r2SCAN run on InTiHf₂N (P4/mmm, no. 123) finished: lattice constant a = 4.523 angstrom, c = 4.063 angstrom
BEEF-vdW run on Mg3HfPd4 (P4/mmm), neutral Mg-on-Pd antisite (next to 8 Mg and 6 Pd), 32-atom cell, from the pure elements finished: energy of formation = 1.36 eV